Simulation summary

We ran r2SCAN on an O atom (bonded to 1 In and 3 Zn; 3.63 Å from the defect) at interstitial H (charge +1; as a hydroxyl; nearest metals Ga at 2.4 Å, Ga at 2.5 Å, In at 2.5 Å, In at 2.6 Å and Zn at 3.3 Å) in amorphous InGaZnO4 (remark: not checked against measurements; a learned potential made the glass; without the cell's charged background, about 0.2 eV higher per unit of positive charge; with the core hole its sign may differ) and found that its O 1s BE shift (initial state only) vs. mean O BE of the defect-free film is -0.01 eV and its change in the atom's initial-state O 1s binding energy on introducing the defect is 0.08 eV. When an F atom (bonded to 2 W of the surface) of reacted MoF6 (split into F4Mo (on W) and 2 × F (on W)) on bare W(110) (coverage 0.88 per nm²) is calculated with r2SCAN on r2SCAN+rVV10 geometries (remark: other products may be lower), the Bader effective charge of fluorine in the ground state is -0.72 e, the net Bader charge of the core-ionized fluorine atom, core-hole charge included is -0.05 e and the change in adsorbate Bader electron population from the ground state to the core-hole state (overestimates electron transfer) is 0.40. We ran ωB97X-D3(BJ) on the reactant complex of the gas-phase reaction Ru(C2H5)Cp(CO) + cyclo[NHSiH2NHSiH2] → RuH(cyclo[NSiH2NHSiH2])(C2H5)Cp(CO) (singlet; second reactant: a molecular model of a silazane ring of two Si; surface modeled: silicon nitride) and found that its additional inter-reactant Ru–Si bond distance is 2.36 angstrom, its Mayer bond order for the additional inter-reactant Ru-Si bond is 0.72, its additional inter-reactant Ru–H bond distance is 1.60 angstrom, its Mayer bond order for the additional inter-reactant Ru-H bond is 0.62 and its net charge of the first reactant fragment from Hirshfeld population analysis is 0.17 e. We ran scalar-relativistic CCSD(T) on an isolated pair of neutral Ni and Hf atoms (lowest electronic state found, head-on collision, by centre-of-mass energy) (remark: not checked against measurements; lacks spin-orbit coupling, which matters here) and found that its r_min(E = 1 eV) is 1.672 angstrom, its r_min(E = 30 eV) is 1.270 angstrom and its r_min(E = 100 eV) is 1.047 angstrom. When the reaction [C5H9O2]* + Ru(EtCp)2 → EtCp* + [C5H9O2]Ru(EtCp) (Ru(EtCp)2 = bis(ethylcyclopentadienyl)ruthenium) at a full inhibitor layer of pivalic acid (bound by tBuCOOH + NH2* → C5H9O2* + NH3; 3.4 per nm²) on amorphous Si3N4 with 4.3 NH2 and 4.3 NH per nm² (1.16 nm² cell) is calculated with ωB97M-V//r2SCAN+rVV10 (remark: not checked against measurements; from a constrained structure, not a true saddle; its edge-sharing tetrahedra may be unusually reactive; one patch of a glass that a learned potential made; other bonds change too; the slab has a lower form), the energy of the transition state with respect to the separated reactants is 8.72 eV and the activation energy from the adsorbed state is 9.46 eV. We ran transition-state theory on ωB97M-V//r2SCAN+rVV10 on the reaction O-H* + Ru(EtCp)2 → O-Ru(EtCp)* + EtCpH (Ru(EtCp)2 = bis(ethylcyclopentadienyl)ruthenium) at a full inhibitor layer of acetylacetone (enol) (bound by Hacac + OH* → C5H7O2* + H2O; 3.1 per nm²) on amorphous Ta2O5 with 4.7 OH/nm² (A = 1.27 nm², P = 10 Pa) (remark: not checked against measurements; no saddle was found; one patch of a glass that a learned potential made; the products lie above the transition state; the slab has a lower form; with estimated vibrations) and found that its lg of the reactive collision probability at the surface at 250 °C is -17.7. We ran B2GP-PLYP-D3(BJ)//ωB97X-D3(BJ) on the gas-phase dissociative ionization e⁻ + WPhF5 → WPhF4⁺ + F + 2 e⁻ (remark: not checked against measurements) and found that its 0 K thermochemical threshold energy is 11.85 eV. When an extra Sb atom in organosilicate glass (SiCOH) with one methyl group to each Si (net charge +1, Fermi energy at midgap, cell average over ground-state sites) is calculated with r2SCAN+rVV10 on r2SCAN geometries (remark: not checked against measurements; the glass is a bond-switching model), the E_sol (ref. bulk Sb) is 2.89 eV and the solution energy relative to a free Sb atom is 0.10 eV. When Cu in an interstitial position (Cu_i) in periclase (MgO) (defect charge +1, concentration 1e20 cm⁻³, carrier-phonon scattering not included) is calculated with HSE06 (partly with r2SCAN force constants) + T-matrix and Boltzmann transport (remark: the same calculation in r2SCAN missed its lab check on dopants that give free carriers; the defect's scattering is probably a little low; rough, as an atom is too loosely held to be harmonic), the mean phonon-defect scattering rate at 2 THz (force-constant perturbation only) is 910 ns⁻¹, the mean phonon-defect scattering rate at 3 THz (force-constant perturbation only) is 770 ns⁻¹, the mean phonon-defect scattering rate at 4 THz (force-constant perturbation only) is 310 ns⁻¹, the mean phonon-defect scattering rate at 6 THz (force-constant perturbation only) is 320 ns⁻¹, the mean phonon-defect scattering rate at 8 THz (force-constant perturbation only) is 180 ns⁻¹ and the mean phonon-defect scattering rate at 12 THz (force-constant perturbation only) is 300 ns⁻¹. When the A step (close-packed, with a square microfacet) on the (111) surface of NiSi2 (fluorite structure, unreconstructed, terrace ending in a whole Si-Ni-Si layer, one layer high, from the vicinal (335) surface with terraces 12.1 Å wide, second lowest-energy edge termination in PBEsol at midway chemical potentials, whose least coordinated atom is Si with 5 neighbours, with 1 more Si atom per period than the crystal and its terraces would have, for the Si atom with 5 neighbours within 2.80 Å) is calculated with PBEsol, the displacement Δz from the ideal bulk site along the outward normal of the vicinal surface is -0.28 angstrom and the average bond length change relative to bulk is -2.9 %. When the reaction IrH(PF3)4(g) + 6 H2(g) + 11/3 NH3(g) → Ir(s) + 11/6 N2(g) + 4 PH3(g) + 12 HF(g) is calculated with r2SCAN+rVV10//rev-vdW-DF2 (remark: this method missed its lab check, putting depositions too far uphill), the reaction energy without zero-point or thermal corrections is 12.27 eV, the thermodynamic driving force as ΔG of reaction at 200 °C, each gas at 1 bar is 6.28 eV, the thermodynamic driving force as ΔG of reaction at 300 °C, each gas at 1 bar is 5.11 eV and the thermodynamic driving force as ΔG of reaction at 400 °C, each gas at 1 bar is 3.95 eV. We ran rev-vdW-DF2 on the reaction Ru(dmbd)(CO)3* + O* → Ru(CH3C(CH2)C(CH2)CH2)(CO)3* + OH* on Ru(10-15) (dmbd: 2,3-dimethylbutadiene) (remark: this method puts whole depositions too far uphill) and found that its reaction energy at infinite separation of the adsorbed species is -0.57 eV. We ran ωB97M-V/C-PCM//B3LYP-D4 on the aqueous cleavage of the Si-N bond of Si(NH2)3-NHCH3 (a cluster model of SiCN) by F⁻ (3 further explicit waters, etchant at 1 mol/L, associative path) (remark: this method missed its lab check; the change with temperature is unreliable; ωB97M-V's Si-N barriers are far below those from measured etch rates) and found that its log10 of the per-bond transition state theory rate in s⁻¹ at 80 °C in 1 M etchant is -0.1. We ran PBE0-D3(BJ)/SMD//B3LYP-D4 on H3O⁺-promoted acid hydrolysis of the Si-Br bond of the halogen-etched Si model cluster Si(SiH3)3-Br in water (with 3 extra explicit water molecules and 1 M etchant, via an associative route) (remark: this method missed its lab check; rough, as its top isn't a saddle; probably too high, as the hydronium must stay beside the bond) and found that its activation free energy at 25 °C (largest rise from the reactants or any earlier minimum) is 90.0 kJ mol⁻¹ and its log10 of the per-bond transition state theory rate in s⁻¹ at 25 °C in 1 M etchant is -3.0. We ran optB86b-vdW on a 3-layer stack of BN in Ab Bc Ca stacking (sites labeled bottom to top, uppercase for anions and lowercase for cations) (remark: not checked against measurements) and found that its average electrostatic potential at the atoms of layer 2 relative to those of layer 1 (layers numbered from the bottom) is 161.9 mV and its average electrostatic potential at the atoms of layer 3 relative to those of layer 2 (layers numbered from the bottom) is 119.0 mV. We ran LC-ωPBE-D3(BJ)/SMD//B3LYP-D4 with no outer waters on the aqueous conversion of [Zr(CO3)(OH)2(H2O)3] (pentagonal bipyramidal, singlet, ligand bound by 2 O) to [Zr(HCO3)(OH)3(H2O)2] (octahedral, singlet, ligand bound by 1 O, protonated at O) (balanced by liquid water; ligand, in any protonation state: carbonate) (remark: not checked against measurements) and found that its ΔG⦵ at 25 °C is 2.0 kJ mol⁻¹. When half-Heusler MgCuSn is calculated with RPBE + Boltzmann transport with electron-phonon scattering (remark: the same calculation in r2SCAN missed its lab check), the intrinsic (phonon-limited) resistivity ρ at 295 K is 6.73 micro-ohm cm and the electron mean free path λ at 295 K, from the ρλ product and the phonon-limited resistivity is 16.7 nm. When the reaction Si-C + HCl → Si-Cl + H-C of one molecule with one Si-C bond in Si32C16O48H32 model of organosilicate glass (SiCOH) in which one bridge in four is CH2 (product state for one representative 1.84 Å Si–C bond, attacked Si initially coordinated by 3 O and 1 C, leaving C by 2 H and 2 Si at 105°, 106° and 132° to that bond) is calculated with r2SCAN+rVV10 (remark: the glass is a bond-switching model), the net charge on the attacked Si by Bader partitioning is 3.20 e, the atoms-in-molecules (AIM) net charge of the leaving carbon is -0.72 e, the net Bader charge on the reacting molecule's Cl is -0.77 e and the Bader charge on the transferred H atom is 0.01 e. We ran rev-vdW-DF2 on r2SCAN+rVV10 geometries on the reaction Si-O + HCl → Si-Cl + H-O of one molecule with one Si-O bond in organosilicate glass (SiCOH) with CH3/Si = 1/3 (Si30C10O55H30 model) (typical-bond average, N = 3) (remark: the same calculation in r2SCAN+rVV10 missed its lab check on reaction energies; the glass is a bond-switching model) and found that its E(product) − E(empty glass) − E(free molecule) is 0.94 eV. When Ta in an interstitial position (Ta_i) in monoclinic As2Se3 (space group #12) is calculated with DD-RSH-CAM (remark: a lower state may be missing; the guest may have taken a host atom's site; a further charge may be stable; this method missed its lab check), the max. stable charge state q is 3 e. We ran RPBE-D3//r2SCAN+rVV10 on amorphous SiO2 with 4.1 F per nm², with adsorbed MoOCl4 (undissociated, 0.69 molecules/nm²) (remark: not checked against measurements; one small patch, and a learned potential made the glass; the surface is metastable, as it has a lower form; at best metastable, as a reacted form is lower in r2SCAN+rVV10) and found that its adsorption energy, defined as E(adsorbate/surface) − E(surface) − E(free adsorbate) is -0.63 eV. When Mg2Ir5GaB2 (space group P4/mbm) (r2SCAN structure) is calculated with HSE06, the a-axis ρ₀λ figure of merit in the constant-mean-free-path approximation is 23.3 ×10⁻¹⁶ Ω m², the (ρ₀λ)_c, constant mean free path is 12.7 ×10⁻¹⁶ Ω m² and the resistivity × mean free path (constant MFP, based on direction-averaged conductivity) is 18.2 ×10⁻¹⁶ Ω m². When interstitial H next to interstitial H in monoclinic HfO2 (space group P21/c) (net spin 1 μB at charge +1 and 0 μB at charge 0, in a metastable form at charge +1) is calculated with HISS + one-dimensional multiphonon theory with HSE06 coupling (remark: one charge is never the lowest (negative U); one vibration describes it poorly; the host also self-traps holes; other routes probably dominate; such values missed their lab check badly, and real capture can be far faster), the direct NMP hole capture cross section, 300 K, charge state 0 is 9.3e-18 cm². When the reaction acac* → CH3CCHC(CH3)O* + O* on Al/Sc-terminated Al3Sc(111) (acac: acetylacetonate) is calculated with r2SCAN+rVV10//rev-vdW-DF2 (remark: the same calculation in rev-vdW-DF2 missed its lab check), the Ea from the adsorbed reactant is 0.28 eV. When the gas-phase reaction Al(C2H5)2(acac) → AlH(C2H5)(acac) + C2H4 (acac: acetylacetonate) is calculated with transition-state theory on PBE0-D3(BJ) with Lindemann falloff (remark: the same calculation in ωB97M-V missed its lab check on main-group rates), the log10(k_uni/s⁻¹) at 300 °C, 100 Pa N2 buffer gas is -6.9. When monoclinic WAl4 (space group #8) (r2SCAN cell and atomic positions, with b > a > c) is calculated with LAK + Boltzmann transport with a constant relaxation time (remark: the same calculation in r2SCAN missed its lab check on Hall coefficients for a constant mean free path; the mean Hall coefficient's sign depends on the scattering that is assumed; so anisotropic that a polycrystal's value can lie far from the mean), the direction-averaged ordinary low-field Hall coefficient RH at 295 K (negative for electrons) is -5.42 ×10⁻¹⁰ m³/C. When an O vacancy in amorphous In-Ga oxide (In:Ga = 3:1) (180-atom sample no. 8) is calculated with DD-PBE0 + transition-state theory with r2SCAN prefactors (remark: a learned potential made the glass; not checked against measurements; the highest saddle's energy is only estimated; corrected for the glass's own relaxation), the base-10 logarithm of the defect diffusivity in cm²/s at 100 °C in the +2 charge state is -21.5, the base-10 logarithm of the defect diffusivity in cm²/s at 200 °C in the +2 charge state is -16.8, the base-10 logarithm of the defect diffusivity in cm²/s at 300 °C in the +2 charge state is -13.8 and the base-10 logarithm of the defect diffusivity in cm²/s at 400 °C in the +2 charge state is -11.7. When a Ga atom (neighbours O at 1.81, 1.84, 1.84 and 1.85 Å; nearest metal Ga at 2.97 Å; 3.82 Å from the defect) at an O vacancy (charge +1; the missing O was bonded to 2 Ga and 1 Zn; nearest metals Ga at 1.8 Å, Ga at 1.9 Å, Zn at 2.6 Å, Ga at 3.5 Å and Ga at 3.8 Å) in amorphous GaZnO_x (Ga/Zn = 1/1) is calculated with LAK on r2SCAN geometries (remark: a learned potential made the glass; this form is never the stable one in HSE06), the Ns↑ − Ns↓ in the atom's PAW sphere is -0.001 electrons, the p contribution to the atom's net spin in its projector augmented-wave (PAW) sphere is -0.002 electrons and the d-orbital spin population in the atom's PAW sphere is 0.002 electrons. When trisilylamine adsorbed on bare TiN(111), ending in Ti (undissociated, 1.08 molecules/nm²) is calculated with vdW-DF2 (remark: the same calculation in r2SCAN+rVV10 missed its lab check; may include a change of the slab's magnetic state; at best metastable, as a reacted form is lower in r2SCAN+rVV10), the adsorption energy, defined as E(adsorbate/surface) − E(surface) − E(free adsorbate) is -4.38 eV. We ran r2SCAN on a Zr self-interstitial (Zr_i) in monoclinic ZrO2 (charge +4, atom: Zr with 7 O at 2.08 to 2.22 Å, 3.3 Å from the defect) and found that its ground-state partial charge on zirconium from Bader analysis is 2.67 e and its shift in the QTAIM atomic charge of Zr from its value in the defect-free crystal is 0.01 e. We ran r2SCAN ΔSCF on r2SCAN+rVV10 geometries on an O atom (bonded to C, and to Mo of the surface) of intact adsorbed tricarbonyl(2,3-dimethylbutadiene)ruthenium on Mo(110), with half a layer of O in threefold hollows (2×1) (coverage 0.89 per nm²) (remark: not checked against measurements; at best metastable, as a reacted form is lower) and found that its ΔEB(O 1s) with Φ of the adsorbate-free surface added, referenced to the O site bonded to C in gaseous Ru(2,3-dimethylbutadiene)(CO)3 is -3.36 eV, its initial-state part of the O 1s shift (relative to O bonded to C in gaseous Ru(dmbd)(CO)3, after adding the adsorbate-free surface's work function) is -0.23 eV and its final-state (screening) part of the O 1s shift (relative to O bonded to C in gaseous Ru(dmbd)(CO)3, after adding the adsorbate-free surface's work function) is -3.13 eV. When single Pt atom on unsupported 1H-phase WSe2 monolayer with a pore left by removing one W and its full shell of six Se (adsorption geometry, 74-atom sheet under periodic boundary conditions) is calculated with HSE06+rVV10 on r2SCAN+rVV10 geometries, the absolute HOMO level on the vacuum scale, atom side is -5.55 eV and the LUMO level, with the atom-side vacuum level as zero is -4.70 eV.